## Sn at the coincidence interface of Cu(111) with two sheets of 2H-MoS2, one solute atom per 1.04 nm², matched at 19:12 surface cells, rotated by 6.6°, MoS2 strained by -0.2% and -0.2%
r2SCAN+rVV10 results
remark: the same calculation in r2SCAN missed its lab check; an idealized interface, with no sites tried inside the MoS2
ΔW_sep per solute atom (Rice-Wang), solute on the Cu fracture surface, negative for embrittlement: -1.61 eV
work of separation with solute minus that without, per area (solute on the Cu side of the fracture): -0.25 J/m^2

## GaAs, complex formed by arsenic-site sulfur and arsenic-site oxygen (S_As–O_As), charge +1, spin 1/2, about Cs symmetry, nucleus: O with 3 Ga at 2.01 Å, part of the defect, 3.01 Å from the atom with the most spin
HSE06 results
remark: this charge is never the stable one
¹⁷O Fermi contact term: -84.7 MHz
anisotropic ¹⁷O hyperfine coupling constant b (A∥ = a + 2b): -6.92 MHz
¹⁷O quadrupole coupling constant: 7.00 MHz
electric field gradient asymmetry parameter: 0.01
Voronoi spin population of the atom: 0.077 electrons
PAW-sphere s spin population of the atom: 0.009 electrons

## monoclinic HfO2 in P2_1/c, monoclinic, hafnium-site carbon (C_Hf), neutral, C relaxed off the site, like an interstitial beside a vacancy
r2SCAN + T-matrix results
remark: not checked against measurements; the host's anharmonic force constants fit less well than usual
minimum resonant phonon-scattering frequency, sharp or broad, from the phase shifts δ(ω): 4.5 THz

## adsorbate-free Cu(111), band of the rock of CH3 bonded to N (the 2nd highest in wavenumber of 3 such; one mode per cell) at the reacting site after the step SiMe3(NMe2) → SiMe3* + NMe2*, 0.9 nm² cell
rev-vdW-DF2 results
remark: not checked against measurements; the product may have lower forms
IR intensity per cell with the field normal to the surface: 0.0 km/mol

## amorphous In-Zn mixed oxide with a molar In-to-Zn ratio of 1:5, O atom (of those within 4 Å) whose 1s level changes most at interstitial H (charge -1)
HSE06 on r2SCAN geometries results
remark: such values missed their lab check; a learned potential made the glass; some sites aren't minima in HSE06; some sites include a lasting rearrangement of the glass; most sites probably have a lower form
average absolute ¹⁷O quadrupole coupling constant C_Q for 24 sites: 2.76 MHz
smallest absolute ¹⁷O NQCC (C_Q) of 24 oxygen sites: 1.38 MHz
unsigned ¹⁷O QCC (C_Q), max. over 24 sites: 5.74 MHz
standard deviation (1σ) of the magnitude of the ¹⁷O quadrupolar coupling constant C_Q over 24 sites: 1.02 MHz
absolute value of C_Q(¹⁷O), averaged over the 3 sites with 1 In + 2 Zn coordination: 2.99 MHz
absolute value of C_Q(¹⁷O), averaged over the 8 sites with 1 In + 3 Zn coordination: 2.68 MHz

## clean hexagonal La2O3(0001), ordered monolayer of the amine C4H11N (R-NH2 → RNH2*, R = butyl)
optB88-vdW on rev-vdW-DF2 geometries results
remark: this kind of calculation missed its lab check
surface density that minimises the energy per adsorbed molecule (2.99, 3.74 and 4.99 compared): 2.99 molecules/nm²

## gas-phase dissociative electron attachment e⁻ + TaEtCl4 → TaEtCl3⁻ + Cl
CCSD(T)//ωB97X-D3(BJ) results
remark: not checked against measurements; a ground state's spin is unsure
0 K thermochemical limit for the reaction: 2.49 eV

## 4H-SiC in P63mc, Sc on Si's site next to interstitial F, 4H polytype, charge 0, on the C site with 4 Si at 1.89 Å and the Si site with 4 C at 1.88 to 1.89 Å
r2SCAN results
remark: such values missed their lab check
initial-state Si 2p core-level binding-energy shift relative to the perfect crystal (single atom 3.2 Å from the defect center, lower value of the 2 inequivalent sites at that distance): -0.14 eV
initial-state Si 2p core-level binding energy shift relative to the pristine crystal, averaged over 3 atoms at 3.2 Å from the defect center (higher value of 2 inequivalent site types at that distance): 0.03 eV
initial-state EB(defective) − EB(pristine) for Si 2p, averaged over 2 atoms 3.3 Å from the defect center: -0.09 eV
initial-state EB(defective) − EB(pristine) for C 1s, averaged over 2 atoms 3.5 Å from the defect center: 0.17 eV
initial-state EB(defective) − EB(pristine) for C 1s, averaged over 2 atoms 4.8 Å from the defect center: -0.20 eV
initial-state shift in Si 2p core-electron binding energy (ΔCEBE) from its perfect-crystal value, for a single atom 5.1 Å from the defect center: 0.25 eV